Calculated properties

We ran r²SCAN on C49 HfSi2 and found that its charge-current spin polarization Pj (majority spin positive) is 0.00 %, its ωp,min over all directions is 2.66 eV, its max. eigenvalue of the ωp tensor is 4.67 eV, its electron mean free path–resistivity product λρ_0 is 22.7 10⁻¹⁶ Ω m², its resistivity times electron mean free path along the axis where the product is smallest is 16.6 10⁻¹⁶ Ω m² and its ρλ along the worst axis is 40.5 10⁻¹⁶ Ω m². When BaSrGa4 (P6/mmm, #191) is calculated with r²SCAN, the charge-current spin polarization Pj (majority spin positive) is 0.00 %, the ωp,min over all directions is 1.79 eV, the max. eigenvalue of the ωp tensor is 3.85 eV, the electron mean free path–resistivity product λρ_0 is 23.8 10⁻¹⁶ Ω m², the resistivity times electron mean free path along the axis where the product is smallest is 18.1 10⁻¹⁶ Ω m² and the ρλ along the worst axis is 63.8 10⁻¹⁶ Ω m².